{"compound": "Fe5MnPd4", "space_group": "Cmmm", "method": "MACE-MPA-0 (machine-learned potential)", "GH [GPa]": 65.53, "E_Hill [GPa]": 171.4, "Poisson's ratio from the Hill-averaged bulk and shear moduli": 0.308, "speed of sound (longitudinal, polycrystalline) [km s⁻¹]": 5.064, "aggregate shear-wave velocity VS [km s⁻¹]": 2.669, "Debye temperature derived from elastic moduli [K]": 371.2}
{"compound": "Cs2WCl4I2", "space_group": "I4/mmm", "method": "PET-MAD-S 1.6 (machine-learned potential)", "GH [GPa]": 7.11, "E_Hill [GPa]": 17.76, "elastic tensor component C11 [GPa]": 24.56, "elastic tensor component C12 [GPa]": 6.02, "elastic tensor component C13 [GPa]": 8.21, "elastic tensor component C33 [GPa]": 14.41}
{"compound": "Zr3Co2Cu", "space_group": "P4/mmm", "method": "EAM (force field)", "GH [GPa]": 43.31, "E_Hill [GPa]": 116.6, "elastic tensor component C11 [GPa]": 151.9, "elastic tensor component C12 [GPa]": 113.1, "elastic tensor component C13 [GPa]": 113.1, "elastic tensor component C33 [GPa]": 151.1}
{"compound": "Hg6SSe2Te3", "space_group": "Pmm2", "method": "GGA-PBEsol", "GH [GPa]": 12.95, "E_Hill [GPa]": 35.60, "Poisson's ratio from the Hill-averaged bulk and shear moduli": 0.374, "speed of sound (longitudinal, polycrystalline) [km s⁻¹]": 2.848, "aggregate shear-wave velocity VS [km s⁻¹]": 1.278, "Debye temperature derived from elastic moduli [K]": 136.6}